First-principles data

Calculations on Al2 In1 Y1 (space group P4/mmm, No. 123) with GGA-PBE yield a density of 5.04 g/cm³, an energy above competing phases of 57 meV/atom, a cohesive energy of 3.72 eV/atom and a states at Fermi level of 0.41 per eV per atom.
Calculations on I1 La2 Ni2 (space group Cmcm, No. 63) with r²SCAN+rVV10 yield a density of 6.72 g/cm³, an energy above competing phases of -68 meV/atom, a cohesive energy of 4.72 eV/atom and a states at Fermi level of 0.68 per eV per atom.
With r²SCAN, we obtain for B1 Ca1 Si1 (space group P6<sub>3</sub>/mmc, No. 194) a density of 2.75 g/cm³, a cohesive energy of 4.74 eV/atom and a states at Fermi level of 0.299 per eV per atom.
Calculations on B1 F6 H1 K2 (space group R3m, No. 160) with r²SCAN+rVV10 yield a density of 2.49 g/cm³, an energy above competing phases of 70 meV/atom and a cohesive energy of 4.47 eV/atom.
With r²SCAN+rVV10, we obtain for N1 P1 Zr2 (space group P6<sub>3</sub>/mmc, No. 194) a density of 6.26 g/cm³, an energy above competing phases of 93 meV/atom, a cohesive energy of 6.77 eV/atom and a states at Fermi level of 0.14 per eV per atom.
Calculations on ZrGa (space group I41/amd) with r²SCAN yield a density of 6.96 g/cm³ and a states at Fermi level of 0.48 per eV per atom.
Calculations on Pb4 Pt1 S3 (space group Pm-3m, No. 221) with r²SCAN yield a density of 9.25 g/cm³, an energy above competing phases of 71 meV/atom, a cohesive energy of 3.73 eV/atom and a states at Fermi level of 0.10 per eV per atom.
Calculations on Li2 Mg1 Si1 (space group F-43m, No. 216) with r²SCAN yield a density of 1.71 g/cm³, an energy above competing phases of 18 meV/atom and a cohesive energy of 2.65 eV/atom.